DFT results

At the r2SCAN level, Y2Sn3Si2 [C2/m] shows a Debye temperature ΘD from the average sound velocity of 224.3 K.
According to PET-OMAD-S (machine-learned potential), Pb2Sn2MgS5 [#160] (pressurized to 6 GPa) has a volume of 21.3 Å3/atom.